First-principles data

| Compound | Space group | Method | Result |
|---|---|---|---|
| CsKMn3S4 | #12 | DFT-r2SCAN | maximum local magnetic moment 4.10 Bohr magnetons; magnetic polarization J 0.00 T; energy gain of the FM state over the most stable alternative spin configuration -288 meV per magnetic atom |
| Au4AlSn5 | #156 | DFT-r2SCAN | magnetic moment per atom 0.0 μB/atom |